Computed values

At the r²SCAN level, a free-standing 0.5 nm thick (100) film of Al₂Au (space group Fm-3m) (conduction along [001] at 300 K, 3 layers of atoms, each face ending in aluminum) (remark: not checked against measurements) shows a ballistic conductance per width of 7.21 G₀/nm, a ballistic conductance per cross-sectional area of 1.12 ×10¹⁵ S/m², a ratio to the bulk's ballistic conductance per area of 1.52 and a ratio to the bulk's conductivity (at the same constant relaxation time) of 1.31. At the RPBE-D3(0) on r2SCAN+rVV10 geometries level, one O2 molecule on free-standing monolayer 1H-MoS2 with a vacancy of one Mo and three of its S neighbours (cut from the upper face) (remark: r2SCAN+rVV10 missed its lab check on the few such cases measured; the defect has reconstructed, with an atom moved to another site; one such state, which may not be the lowest) shows an energy relative to the free gas (dissociated and chemisorbed) of -3.43 eV. At the harmonic transition-state theory on RPBE//rev-vdW-DF2 level, the surface reaction SiCl₂_ad → SiCl_ad + Cl_ad on Si-terminated Mo₃Si(110) in the presence of 14.8 coadsorbed F per nm² (surface cell area 1.35 nm²) (remark: the surface itself rearranges; the layer rearranges into a higher form than its reference, and a lower one may exist; the layer has a lower arrangement that the search missed; the barrier may be too high, as the path starts above the reactants' lowest state; counts from the reactant's rearranged layer; the top may be too high, as its layer is in a higher form than the reactant's; may include a further rebuilding of the surface; only an estimate, as no saddle converged) shows a log10 of the backward rate constant in s⁻¹ (300 °C, per site at unit coverages) of -0.4. According to LDA on PBEsol geometries, randomly placed interstitial N atoms in Co (space group P6₃/mmc) (12.0 for every 100 sites of the host lattice, starting from ferromagnetic order) has a density of states at the Fermi level of 1.0 states/(eV atom). At the r2SCAN + defect scattering theory level, Cl at a vacancy of Al near Al on Zr's site in AlZr (space group Cmcm) (remark: not checked against measurements; may depend on the cell's size) shows a residual resistivity in the dilute limit (averaged over directions) of 56.8 μΩ cm per at.%, a residual resistivity in the dilute limit (along a) of 25.0 μΩ cm per at.%, a residual resistivity in the dilute limit (along b) of 73.1 μΩ cm per at.% and a residual resistivity in the dilute limit (along c) of 72.3 μΩ cm per at.%. At the r²SCAN level, the Ta_Hf–Nᵢ complex in monoclinic HfO₂ (space group P2₁/c) (charge state 0, at the O site coordinated by 3 Hf at 2.04–2.14 Å) shows a Bader charge of O (one atom 2.9 Å from the defect's centre) of -1.33 e, a Bader charge of Hf (one atom 3.0 Å from the defect's centre) of 2.61 e, a Bader charge of O (one atom 3.2 Å from the defect's centre) of -1.27 e, a Bader charge of O (one atom 3.3 Å from the defect's centre) of -1.29 e, a Bader charge of O (mean over 2 atoms 3.4 Å from the defect's centre) of -1.31 e and a Bader charge of Hf (one atom 3.6 Å from the defect's centre) of 2.66 e. According to ωB97X-D3(BJ), the gas-phase protolysis Pt(CH3)3Cp + N2H4 → Pt(NH2NH)(CH3)2Cp + CH4 has a Pt-C distance (reacting bond in the first reactant) of 2.05 Å, a Pt-C Mayer bond order (reacting bond in the first reactant) of 0.94, a Hirshfeld charge on the Pt in the first reactant of 0.49 e, a H-N distance (reacting bond in the second reactant) of 1.02 Å and a H-N Mayer bond order (reacting bond in the second reactant) of 0.99. According to RPA@PBEsol on r2SCAN+rVV10 geometries, a bilayer of BiTeI (I-Bi-Te from the bottom) on BiTeI (Te-Bi-I from the bottom) midway between AbC AcB and AbC BaC stacking (anion positions in capital letters, lowest atomic plane first) (remark: not checked against measurements; sensitive to the layer spacing, which this method didn't relax) has an energy relative to AbC AcB stacking of 15.74 meV per unit cell. According to r2SCAN-D4/SMD//B3LYP-D4, aqueous-phase scission of the germanium–oxygen bond in Ge(OH)₃-OGe(OH)₃ (a molecular model for GeO₂) by the HF₂⁻ ion (no additional explicit waters, 1 M etchant, associative pathway) (remark: this method missed its lab check; the change with temperature is unreliable; the vibrations don't confirm a saddle; with so few waters the barrier may be far off) has a log10 of the Eyring rate per bond in s⁻¹ (80 °C, 1 mol/L of etchant) of 7.9. According to HISS, Au on Si's site near the interface of pseudomorphic Si0.75Ge0.25 on Si(001) (2.1 Å deep in Si₀.₇₅Ge₀.₂₅, measured from interface 1, 4-fold coordinated by Si) (remark: one site in one model) has an effective correlation energy U (charge 0) of 0.35 eV and an effective correlation energy U (charge -1) of 0.62 eV. At the r²SCAN level, interstitially incorporated In in amorphous In₂O₃ (charge: +3, configurational average over supercells) (remark: a learned potential made the glass) shows a Bader charge of In (at the transition state of migration) of 1.84 e, a net spin moment (at the transition state of migration) of 0.0 μB, a distance from In to its nearest atom (at the transition state of migration) of 2.00 Å and a strain energy of the glass (at the transition state of migration) of 4.25 eV. According to r²SCAN, an ordered alloy with Be on 1 of 16 Ru sites in Ru (space group P6₃/mmc) (cell formula Ru₁₅Be, SG P-6m2, charge 0, tensile axis [0001], other σ_ij = 0) (remark: run without spin, though a magnetic state lies lower at the highest stress) has a transverse strain (along [2-1-10], at 15% tensile strain) of -2.9 % and a transverse strain (along [2-1-10], at 17.5% tensile strain) of -3.3 %.